First-principles data

According to vdW-DF2, Ga4Al4N7As (space group Cm) has a density of states within about 0.4 eV of the Fermi energy of 0.037 states/eV per atom.
According to r²SCAN, Nb3Co2Cu (space group P4/mmm) has a density of states within about 0.4 eV of the Fermi energy of 0.975 states/eV per atom.
According to HISS, Sb substituting for Te (site 2 of 2) in Pt2SSe2Te (space group Cm) (16.7% Sb) has a density of states within about 0.4 eV of the Fermi energy of 0.081 states/eV per atom.
At the HSE06 level, Y3Pd2Zn (space group P-3m1) shows a density of states within about 0.4 eV of the Fermi energy of 0.543 states/eV per atom.
According to r2SCAN+SOC, Ge substituting for In in La3Ir8In (space group R3m) (1 in 4) has a density of states within about 0.4 eV of the Fermi energy of 0.823 states/eV per atom.
At the PBEsol level, Ba2PdAg3Sb4 (space group P-4m2) shows a density of states within about 0.4 eV of the Fermi energy of 0.404 states/eV per atom.
According to r2SCAN+SOC, Li substituting for Pt in A15 Mo3Pt (space group Pm-3n) (1 in 8) has a density of states within about 0.4 eV of the Fermi energy of 0.903 states/eV per atom.
At the TPSS level, CuCdZn2O4 (space group P3m1) shows a density of states within about 0.4 eV of the Fermi energy of 0.356 states/eV per atom, a near-E_F spin polarization of -49.03 % and a maximum site-projected spin moment of 0.573 μ_B.
According to AM05, Mn(V) in Mg2VO4 (space group Fd-3m) (1 in 4) has a density of states within about 0.4 eV of the Fermi energy of 0.368 states/eV per atom, a near-E_F spin polarization of 84.12 %, a M_tot per cell of 5.998 μ_B and a maximum site-projected spin moment of 3.845 μ_B.
According to r²SCAN, Ta7VC8 (space group P-1) has a density of states within about 0.4 eV of the Fermi energy of 0.340 states/eV per atom.
At the PBEsol level, neutral C(i) in Ag5Al7 (space group Pm) (24-atom cell) shows a density of states within about 0.4 eV of the Fermi energy of 0.300 states/eV per atom.
According to HSE06, Ni(Ag) in Pt6AgIn (space group P4/mmm) (1 in 4) has a density of states within about 0.4 eV of the Fermi energy of 0.675 states/eV per atom.